First-principles data

Crystal; Symmetry; Case; Functional; Remark; Result
O3-LiMoO2(10-10) surface; -; film thickness 4.8 Å; DFT-HSE06; doubtful: it includes the strain energy of another functional's geometry; surface energy γ 1.41 J/m^2
orthorhombic Al3GaN2PSb; No. 38; -; DFT-r2SCAN; -; "N(E) within ~0.4 eV of EF 0.142 states/eV per atom; mixing energy relative to Ga4N2PSb and Al4N2PSb in the Amm2 structure -2.308 meV per atom"
Nb6AgHg3; Amm2; -; DFT-HSE06; -; "N(E) within ~0.4 eV of EF 0.417 states/eV per atom; mixing energy relative to Nb3Ag2 and Nb3Hg2 in the I4/mmm structure -18.51 meV per atom"
tetragonal MgZnS2; No. 115; Ga-for-Mg substitution, site fraction 1/8; DFT-PBEsol; -; substitution energy E_sub 2.75 eV